Q: What does linear response in r²SCAN give for Sc2InS in R-3m?
A: The electron-phonon coupling λ in r2SCAN, with any correction for spin-orbit coupling is 0.31.

Q: What does an optimally tuned hybrid (PBE-based) give for Cd3PI3 in Pm, No. 6?
A: The tuned share of exact exchange at short range is 24.0 % and the spread of the Wannier function that it's tuned on is 3.81 Å².